Computed values

[DFT-HSE06] HoNb3O6 (P6322) (remark: 4f levels left out): calculated energy band gap = 2.2 eV
[DFT-HSE06] (ClF2)(PF6) (C2/c): calculated energy band gap = 5.7 eV
[DFT-HSE06] ScAsS3 (Pnma, No. 62): calculated energy band gap = 1.7 eV
[DFT-HSE06] ZrO(SeO3) (P212121, No. 19): calculated energy band gap = 5.2 eV